DFT results

BN (space group F-43m), Be on B's site next to C on N's site, charge 0, atom: Be with 3 N at 1.59 Å and 1 C at 2.04 Å, part of the defect by HSE06 ΔSCF on r²SCAN geometries (remark: such values missed their lab check, which had only other elements; less sure, as charge may have moved towards the hole) → Be 1s BE shift referenced to the beryllium-on-boron defect with charge -1 1.76 eV